{"compound": "RbCdIrBr4Cl2", "space_group": "C2", "method": "DFT-PBEsol", "bulk modulus B [GPa]": 16}